Simulation summary

The band of the Hf-O stretch of OH bonded to Hf (mixed with the bend of OH bonded to Hf; the 2nd highest in wavenumber of 3 such; one mode per cell) at the reacting site before the step Hf-O-H* + GaMe3 → Hf-O-GaMe2* + CH4 (earlier: HfCl4 binds at O-H and loses Cl as HCl, then H2O replaces the grafted group's Cl with OH, releasing HCl (three times)) on alpha-cristobalite SiO$_2$ (101) surface carrying 4.9 × 10¹⁴ single silanols/cm² (simulation cell of 1.6 nm²) was studied in GGA-PBEsol (remark: not checked against measurements; less sure, as it couples to atoms that were held; rough, from few k-points), where its in-plane infrared intensity I$_x$ + I$_y$ per cell equals 52 km/mol. Within GGA-PBEsol, the band of the wag of SiH2 bonded to Ge and Si (one mode per cell) at the reacting site after the step Si2H6(g) → Si2H5* + H* (at two bonded surface atoms (bare Si and bare Ge)) on otherwise H-terminated Si(110) (simulation cell of 1.3 nm²) (remark: not checked against measurements; the product may have lower forms; rough, from few k-points) is found to have an in-plane infrared intensity I$_x$ + I$_y$ per cell of 280 km/mol.